Task: estimate the r2SCAN meta-GGA result for tantalum solute at the Σ5 (210)[001] coincidence-site-lattice symmetric tilt boundary in bcc molybdenum (one solute atom per 0.89 nm²) (remark: this method missed its lab check).
Answer: E_seg,min (from a bulk Mo substitutional site, negative if bound) -0.13 eV

Q: What does r2SCAN meta-GGA give for chlorine at the coincidence-lattice interface of molybdenum (110) with the titanium-terminated (111) face of TiN (substituting on the most compressed Mo site, one solute atom per 0.98 nm², matched at 14:13 surface cells, rotated by 0.8°, TiN strained by 0.2% and -2.7%) (remark: not checked against measurements; an idealized interface, with no sites tried inside the TiN)?
A: The segregation energy ΔE_seg from a bulk Mo substitutional site (negative if bound) is -0.16 eV.